First-principles data

Calculations on titanium at an interstitial site (Ti(i)) in AlAs (aluminium arsenide) with DFT (r2SCAN) yield a distance from the Ti atom to its nearest neighbour, Al (charge +2) of 2.63 Å and a distance from the Ti atom to its nearest neighbour, Al (charge +1) of 2.60 Å.